Computed values

Ti2Ta5 (I4/mmm) (-2.4% biaxial strain in the (100) plane) was studied in PET-OMAD-S (machine-learned potential), where its atomic volume equals 17 Å³ per atom.